DFT results

Crystal  Space group  Case  Functional  Remark  Mean transverse normal strain [%]
Ca4 O6 Ru1  R3̄c  -2.4% [0001] uniaxial strain  DFT (r2SCAN)  -  0.715
YPd5Al4  P4/mmm  -0.75% uniaxial strain along [100]  DFT (r2SCAN)  doubtful: the k-mesh, or the interpolation on it, may be too coarse  0.255
Cs2GeCl5Br  I4mm  +1.5% uniaxial strain along [001]  hybrid DFT (HSE06)  -  -0.399
Ge1 Hf2  I4/mcm  +1% [001] uniaxial strain  DFT (r2SCAN)  -  -0.208